Computed values

Task: estimate the SCAN result for InAlO₃ in Cm.
Answer: formation enthalpy -2.5 eV/atom